{"compound": "amorphous HfO2 with 6.7 OH per nm²", "system": "reaction HfCl4 → HfCl3* + Cl* at a full inhibitor layer of 3-hexyne (bound by hexyne + H* → C6H11*; 2.5 per nm²), 1.19 nm² cell, gas at 10 Pa", "method": "transition-state theory on rev-vdW-DF2//r2SCAN+rVV10", "remark": "not checked against measurements; a lower path may exist; from a constrained structure, not a true saddle; includes a rearrangement of the surface; one patch of a glass that a learned potential made; the product can fall back, so it assumes a further step that takes 1 s; the top may be a constrained point on the way into the layer; with estimated vibrations", "common logarithm of the net per-site reaction rate in s⁻¹ at 150 °C, competition from other reactions ignored": -5.4, "common logarithm of the net per-site reaction rate in s⁻¹ at 250 °C, competition from other reactions ignored": -6.3, "common logarithm of the net per-site reaction rate in s⁻¹ at 350 °C, competition from other reactions ignored": -7.4}
{"compound": "V_C near the interface of SiO2 on the polar faces of 4H-SiC", "system": "3.1 Å into the 4H-SiC from interface 2, the C face, (000-1), of 4H-SiC against SiO2, at a site bonded to 4 Si", "method": "HISS", "remark": "one site in one model; shallow levels aren't counted; the carrier is trapped on other atoms nearby", "stable charge state in the p-type limit (EF at the top of the 4H-SiC valence band) [e]": 2, "defect charge state with the Fermi level at the conduction band edge of 4H-SiC [e]": -2}
{"compound": "Ir", "space_group": "Fm-3m", "system": "free-standing 1.09 nm thick (110) film, 8 atomic layers, with 9.5 F atoms/nm² adsorbed in an ordered layer on the top face, 300 K, current along [1-10]", "method": "RPBE on rescaled r2SCAN geometries", "remark": "not checked against measurements; functionals differ widely on its moments", "ballistic conductance per unit width G/W [G₀/nm]": 18.6, "ballistic conductance per unit cross-sectional area [×10¹⁵ S/m²]": 1.31, "ballistic conductance per area normalized to the bulk value": 0.659, "relative conductivity σ/σ_bulk (constant-τ approximation, same τ for both)": 0.457}
{"compound": "O vacancy decorated with H and F near the interface of amorphous HfO2 on amorphous InGa3Zn2O8", "system": "0.7 Å into the amorphous InGa3Zn2O8 from interface 1", "method": "HSE06", "remark": "one site in one model; a metastable level; the glass itself may hold the carrier; the passivant doesn't stay bonded at the defect; this method missed its lab check", "(+1/0) charge transition level above the VBM of amorphous InGa3Zn2O8 [eV]": 2.14}
{"compound": "the gas-phase reaction HfCl4 → HfCl3 + Cl", "method": "rev-vdW-DF2//PBE0-D3(BJ)", "remark": "not checked against measurements", "reaction enthalpy at 298 K [kJ mol⁻¹]": 502.8}
{"compound": "cobalt", "space_group": "No. 194", "system": "freestanding NW (wire axis ∥ [2-1-10], D = 0.61 nm), 7 atoms per repeat, 300 K, current along the wire", "method": "RPBE on rescaled PBEsol geometries", "remark": "not checked against measurements", "ballistic conductance [G₀]": 7.19, "ballistic conductance per unit cross-sectional area [×10¹⁵ S/m²]": 1.80, "ballistic conductance per area normalized to the bulk value": 1.69, "relative conductivity σ/σ_bulk (constant-τ approximation, same τ for both)": 1.68, "percentage of ballistic conductance carried by majority-spin electrons [%]": 42}
{"compound": "In-Ta co-doped Pbcn Hf0.5Zr0.5O2 (12.5 cat.% In, 12.5 cat.% Ta)", "system": "stress-free, one quasi-random Hf12Zr12In4Ta4O64 cell", "method": "r2SCAN", "remark": "not checked against measurements", "calculated band gap Eg (counting any defect levels) [eV]": 4.44}
{"compound": "EtOH adsorbed on dried amorphous SiO2, with strained, exposed Si and 1.4 free OH per nm²", "system": "coverage 0.69 per nm², intact", "method": "r2SCAN+rVV10", "remark": "one small patch, and a learned potential made the glass; the surface is metastable, as it has a lower form", "E_def,surf [eV]": 0.85, "adsorbate strain energy (distortion/interaction analysis) [eV]": 0.09, "interaction term of the adsorption energy, with adsorbate and surface in their deformed geometries [eV]": -2.41, "adsorption energy contribution from nonlocal vdW correlation [eV]": -0.24}